First-principles data

formula & space group & system & theory & volume [Å³ per atom] \\
\hline
Y$_2$InGaO$_6$ & P$\bar{6}$m2, hexagonal & at 1.5 GPa & GGA-PBE & 13.5 \\